Computed values

We ran r2SCAN+rVV10 on antipolar orthorhombic (Pbca) ZrO2 with Ge on 12.5% of the cation sites, with the dopants filling adjacent cation planes in turn, normal to the polar phase's a axis (Zr28Ge4O64 supercell, zero stress) (remark: not checked against measurements) and found that its smallest pseudocubic lattice constant is 5.037 Å, its middle pseudocubic lattice parameter is 5.076 Å and its long-axis lattice parameter of the pseudocubic cell is 5.198 Å.